## cubic CuZr (Pm$\bar{3}$m, no. 221), temperature: 1200
PET-OMat, by heating in classical dynamics results
temperature of its mean structure's first change of symmetry in dynamics under a universal potential: 112 K